Q: What does r2SCAN give for Na incorporated on the Sn sublattice in ordered inverse spinel dizinc stannate [P4_122] (remark: this charge state isn't settled)?
A: The m_loc(Na), q = 0, PAW-sphere projection is 0.00 μ_B and the m_loc(Na), q = -2, PAW-sphere projection is 0.00 μ_B.